Simulation summary

Crystal; System; Method; Remark; Result
Si(100)-2×1:H, with a single H on every dimer atom; reaction Si-H* + Mo(NMe2)4 → Si-Mo(NMe2)3* + HNMe2 (Mo(NMe2)4 = tetrakis(dimethylamido)molybdenum), 1.18 nm² cell; optB88-vdW//r2SCAN+rVV10; "r2SCAN+rVV10 missed its lab check on barriers; a higher saddle may lie on the way; an electron probably moves on adsorption"; activation barrier from the adsorbed state 0.78 eV
a-SiO2 slab with 4.1 surface OH per nm²; reaction O-H* + MoOCl4 → O-MoOCl3* + HCl, 1.45 nm² cell; rev-vdW-DF2//r2SCAN+rVV10; "r2SCAN+rVV10 missed its lab check on barriers; one patch of a glass that a learned potential made; the slab has a lower form"; "activation barrier from the adsorbed state 0.49 eV; ETS relative to the separated reactants -0.28 eV"
otherwise clean Si(001)-2×1, with its top layer of Ge; "reaction SiCl3* → SiCl2* + Cl* (decomposition of an adsorbed fragment; the group's Cl moves to a surface Ge atom that is two bonds from its site, and its Si atom bonds to a surface Ge atom that is two bonds from its site) at the two atoms of one dimer (Ge-SiCl3 and Ge-Cl), 2.36 nm² cell"; HSE06-D3(BJ)//r2SCAN+rVV10; "r2SCAN+rVV10 missed its lab check on barriers; a state with two lone dangling bonds may have a lower, spin-polarized form"; "activation energy 1.33 eV; backward reaction barrier 1.00 eV"
beta-Si3N4 (0001) surface, 6.0 NH2/nm² + 6.0 NH/nm²; reaction N-H* + SiMe3Cl → N-SiMe3* + HCl (first ligand exchange), 1.50 nm² cell; ωB97M-V//r2SCAN+rVV10 with a CCSD(T) cluster correction; r2SCAN+rVV10 missed its lab check on barriers; "activation energy from the adsorbed state 1.06 eV; ETS relative to separated reactants 0.59 eV; Ea,rev (from an intermediate) 0.51 eV; overall kinetic barrier for reaction and desorption (largest cumulative climb between any state and a later one) 1.06 eV"